Computed values

[PBE] GeSb2Te4, free-standing 2D crystal, +2% biaxial strain in its plane: average nearest-neighbour interatomic distance = 3.003 Å, vertical height h between the lowest and highest atoms = 10.93 Å, shortest Ge–neighbor distance in the first coordination shell = 2.857 Å, longest Ge bond length in the first coordination shell = 2.857 Å
[PBEsol] Ta2MoGa (Fm-3m), on the lattice of Ta2MoHg: average nearest-neighbour interatomic distance = 2.833 Å, mean distance d_avg of the 8 nearest atoms from the Ga site = 2.833 Å
[PBEsol] CdSnO3 (R-3, No. 148), on the lattice of MnSnO3: average nearest-neighbour interatomic distance = 2.041 Å, mean distance d_avg of the 6 nearest atoms from the Cd site = 2.263 Å
[PBE] BaCaRu2O6 (P4/mmm, No. 123), on the lattice of BaSrRu2O6: average nearest-neighbour interatomic distance = 2.152 Å, mean distance d_avg of the 12 nearest atoms from the Ca site = 2.771 Å